DFT results

1. pyridine adsorbed on bare β-Si3N4(10-10), undissociated, 0.76 molecules/nm²: r²SCAN+rVV10 (remark: the gap nearly closes, so it's sensitive to the cell and method; a bond of the surface opens) shortest bond from adsorbate N to surface Si 1.86 Å, largest change in C-N bond length on adsorption 0.015 Å, largest change in C-C bond length on adsorption -0.012 Å